| Compound | Space group | System | Theory | Remark | Energy difference ΔE with respect to the P63/mmc phase [meV atom⁻¹] |
|---|---|---|---|---|---|
| zinc-blende ZnS | No. 216 | - | PET-MAD-S 1.6+D3(BJ) (machine-learned potential) | - | -278.3 |
| cotunnite-type barium hydride | - | - | PBE+D3(BJ) | doubtful: it includes the strain energy of another functional's geometry | -13.67 |
| cubic perovskite BTO | - | - | SevenNet-0+D3(BJ) (machine-learned potential) | - | -3.17 |
| titanium arsenide (TiAs) | No. 216 | - | SCAN | doubtful: it includes the strain energy of another functional's geometry | 638.8 |
| boron nitride (BN) | No. 42 | - | non-SCC DFTB+LJ (tight binding) | doubtful: it includes the strain energy of another functional's geometry | 2.43 |
| nickel antimonide (NiSb) | No. 194 | input structure: wurtzite (B4) | MACE-MPA-0 (machine-learned potential) | - | 315.9 |
| NiAs-type chromium antimonide | - | starting from the orthorhombic Pnma phase | MACE-MPA-0 (machine-learned potential) | - | 0.00 |
| MnP-type FeAs | Pnma | - | AM05 | not the ground state; doubtful: it includes the strain energy of another functional's geometry | -110.4 |
| cubic Heusler Mn3Ge | Fm-3m | - | MACE-MPA-0 (machine-learned potential) | - | 19.21 |
| copper(II) selenide (CuSe) | No. 194 | starting prototype: NiAs | rev-vdW-DF2 | doubtful: it includes the strain energy of another functional's geometry | 30.31 |
| β-tin Ge | I41/amd | - | PBEsol | doubtful | 157.5 |
| BiHgO$_2$ | No. 11 | - | PBE+D3 | doubtful: it includes the strain energy of another functional's geometry | -126.5 |
| InS | P-6m2 | - | r2SCAN+rVV10 | - | 0.18 |
| rock-salt ZrN | Fm-3m | - | r2SCAN+rVV10 | doubtful: it includes the strain energy of another functional's geometry | -43.36 |
| carbon (C) | No. 166 | initial structure: R$\bar{3}$m, variant 1 | r2SCAN | doubtful: it includes the strain energy of another functional's geometry | 1.48 |
| iron(II) sulfide (FeS) | No. 186 | - | LDA (VWN) | doubtful: it includes the strain energy of another functional's geometry | 83.25 |
| strontium oxide (SrO) | No. 194 | input structure: wurtzite (B4) | WC | doubtful: it includes the strain energy of another functional's geometry | -4.67 |
| β-copper(I) bromide | No. 186 | - | LDA | - | -51.34 |
| anti-NiAs-type niobium nitride | - | starting prototype: NiAs | PET-OMat-S (machine-learned potential) | - | -19.09 |
| gallium(II) sulfide (GaS) | No. 166 | - | PBE+D3(BJ) | - | 4.87 |
| SnNiCe | No. 62 | orthorhombic Pna2_1 symmetry before relaxation | PBEsol | - | -63.27 |
| aluminum nitride (AlN) | No. 194 | starting prototype: NiAs | PBE | - | 215.5 |
| WC-type hafnium nitride | - | - | r2SCAN | doubtful: it includes the strain energy of another functional's geometry | 389.1 |
| zinc-blende silicon carbide | - | - | LDA | - | -676.9 |